{"formula": "CsCuVN2", "sg": "P-4m2", "xc": "DFT (r2SCAN)", "remark": "doubtful", "net magnetic moment μ [Bohr magnetons per atom]": 0.19}
{"formula": "Sn4GeSe10", "sg": "P-3m1", "case": "uniaxial strain ε = +1.2% along [1-100]", "xc": "PBE+D3(BJ)", "calculated band gap [eV]": 0.00}
{"formula": "SnSe2 (tin diselenide)", "case": "freestanding sheet, +1.5% in-plane biaxial strain", "xc": "DFT (PBE)", "electron affinity (EA) [eV]": 5.55}
{"formula": "Ag6AsPS6", "sg": "R3", "case": "uniaxial strain ε = +2.4% along [0001]", "xc": "PET-OMAD-S (machine-learned potential)", "cell volume per atom [Å³/atom]": 20.3}
{"formula": "HfMo3N4", "sg": "P2/m", "xc": "DFT (PBE)", "length of lattice vector a [Å]": 5.004, "length of lattice vector b [Å]": 2.927, "unit-cell parameter c [Å]": 5.750, "mass density [g/cm^3]": 10.30, "mean NN distance [Å]": 2.194, "lattice parameter β (conventional cell) [deg]": 90.19}
{"formula": "TiO2 (titanium dioxide)", "sg": "P4_2/mnm", "case": "lattice fixed to that of SnO2", "xc": "DFT (PBEsol)", "remark": "doubtful", "bulk modulus [GPa]": 97, "experimental value": "unstrained TiO2 (rutile, P42/mnm): bulk modulus = 210 GPa"}
{"formula": "Zr6AgGa2", "sg": "P-62m", "xc": "DFT (PBE)", "mass density [g/cm^3]": 6.965, "mean NN distance [Å]": 2.885, "length of lattice vector a [Å]": 7.976, "unit-cell parameter c [Å]": 3.439, "average distance from the Ag site to its 6 nearest neighbors [Å]": 2.804}
{"formula": "Li4CuAsF3", "sg": "P6/mmm", "case": "+2.25% uniaxial strain along [0001]", "xc": "DFT (PBEsol)", "remark": "doubtful: the cell may not be fully relaxed", "E(ε) − E(0) [meV per atom]": 1.707, "σ (uniaxial, tension positive) [GPa]": 2.191}
{"formula": "CrWN2", "sg": "Pmm2", "case": "uniaxial strain ε = +1% along [010]", "xc": "DFT (PBEsol)", "calculated band gap [eV]": 0.00}
{"formula": "bcc indium", "case": "uniaxial strain ε = +1% along [111]", "xc": "revPBE+SOC", "DOS near EF (about ±0.2 eV) [states/eV per atom]": 0.469, "mean magnitude of the group velocity on the Fermi surface [10⁵ m/s]": 14.39}
{"formula": "Mn2CoSb", "sg": "F-43m", "xc": "DFT (LDA)", "calculated band gap [eV]": 0.00}
{"formula": "NbTaAl6", "sg": "C2/m", "xc": "WC", "DOS near EF (about ±0.2 eV) [states/eV per atom]": 0.141}